First-principles data

crystal & symmetry & case & method & result \\
\hline
L11 CuPt & R3̄m & at the lattice parameters of RhPt & r2SCAN meta-GGA & average nearest-neighbor distance 2.735 Å; average distance from the Cu site to its 12 nearest neighbors 2.741 Å \\
ordered Hf₀.₅Zr₀.₂₅Ti₀.₂₅O₂ & Pmm2 & P = 3 GPa & GGA-PBEsol & volume per atom 10.5 Å3/atom \\